When the reaction Al* + 3 F* + 2 Sn(acac)2(g) → Al vacancy + AlF(acac)2(g) + 2 SnF(acac)(g) at a top Al atom (originally bonded to 5 F) on α-AlF3(11-20) (1.39 nm² cell) is calculated with rev-vdW-DF2//r2SCAN+rVV10 (remark: r2SCAN+rVV10 missed its lab check on which materials etch), the overall reaction energy per removed atom is 2.13 eV.